Calculated properties

TlPbBr3 [Pnma] by DFT (r2SCAN) => mean atomic volume 34 Å3/atom
Mg2Pt2Si3 [C2/m], on the lattice of Mg2Ni2Si3 by BLYP => DOS within ~0.2 eV of EF 0.246 states/eV per atom
Na3PuO4 [Fmmm], +3.6% biaxial strain in the (001) plane, other dimensions held by DFT (PBEsol) => highest spin moment of any atom 2.634 μB, E_strain 15.03 meV atom⁻¹, avg. in-plane stress (+ = tension) 4.744 GPa
Co2AlSi2 [P-3m1], -3% biaxial strain in the (0001) plane, other dimensions held by hybrid DFT (HSE06) => DOS within ~0.2 eV of EF 0.188 states/eV per atom
L10 FePd, spins parallel by PBEsol+SOC => calculated band gap 0.0 eV
ZrMo2O8 [P-3m1, No. 164], -1% uniaxial strain along [1-100] by HSE06+D3 => calculated smallest direct gap 4.783 eV, E_strain 0.431 meV atom⁻¹, uniaxial stress (tension positive) -0.881 GPa
NaSr2Pb2B3N6 [Fmmm, No. 69] by hybrid DFT (HSE06) => mean atomic volume 15 Å3/atom
SrNb2O5 [Cmmm, No. 65] by hybrid DFT (HSE06) => mean atomic volume 12 Å3/atom
AgMg5 [I4/mcm, No. 140] by HSEsol => mean atomic volume 22 Å3/atom
PtNi3S6 [R-3, No. 148], R-3 order with 12% unlike pairs by SOGGA => DOS within ~0.4 eV of EF 0.578 states/eV per atom
In4Al3P2As5 [R3m, No. 160] by DFT (r2SCAN) => electron effective mass 0.08 m_e
HfSiO4 [F-43m, No. 216], +2.4% uniaxial strain along [110], other dimensions held by DD-RSH-CAM => calculated smallest direct gap 9.444 eV
Ga8AsP3Sb4 [C2, No. 5] by SOGGA11 => directionally averaged hole effective mass (harmonic mean) 0.142 m_e
Rb2K2ZnP2 [R-3m, No. 166], +3.6% uniaxial strain along [1-100], other dimensions held by hybrid DFT (HSE06) => mean nearest-neighbour distance 2.872 Å, shortest Zn nearest-neighbour distance 2.219 Å, largest Zn–ligand distance in the first coordination shell 2.219 Å
Y4SeO2 [R-3m, No. 166] by r²SCAN+D3(BJ)-ATM => mean atomic volume 19 Å3/atom
R-phase NiTi [P-3, No. 147], -1% uniaxial strain along [0001] by hybrid DFT (HSE06) => calculated band gap 0.0 eV [measured: unstrained NiTi (phase not stated): band gap 0 eV (metallic, no gap)]
FeAg8 [I4/mmm, No. 139] by PBEsol+DMFT => largest lasting magnetic moment of any d shell in the paramagnetic regime 2.786 μB, largest instantaneous d-shell magnetic moment 2.854 μB
TiWCo6 [Fm-3m] by DFT (r2SCAN) => DOS within ~0.2 eV of EF 0.719 states/eV per atom, polycrystalline shear modulus in the Voigt-Reuss-Hill approximation 159.2 GPa, isotropic Young's modulus in the Voigt–Reuss–Hill (VRH) scheme 399.9 GPa, stiffness matrix element C11 424.0 GPa, stiffness matrix element C12 197.6 GPa, stiffness matrix element C44 200.1 GPa
Au7Co [Fm-3m, No. 225] by DFT (r2SCAN) (remark: not the ground state) => bulk modulus B 153 GPa
B4AlP3Sb2 [Imm2] by SG4 => DOS within ~0.2 eV of EF 0.169 states/eV per atom
Hf2TiCrN4 [Imma], Imma order with 46% unlike pairs by hybrid DFT (HSE06) => highest spin moment of any atom 2.554 μB
Ru4NiGe5 [C2/m] by SevenNet-l3i5 (machine-learned potential) => bulk modulus B 214 GPa
Mn5FePt2Ni8 [P-1] by DFT (PBEsol) => lattice constant a 4.374 Å, unit-cell edge length b 6.741 Å, unit-cell edge length c 6.757 Å, ρ 10.56 g/cm3, mean nearest-neighbour distance 2.479 Å, shortest Ni nearest-neighbour distance 2.454 Å
Ge2N2O [Cmc21, No. 36], +2.25% shear strain between [100] and [010] by HSE06+BSE => RI at 589 nm (incl. excitons) 2.086 [measured: Ge2N2O (phase not stated): refractive index 1.8 (film, GeO2 layer nitrided by long ammonia anneal)]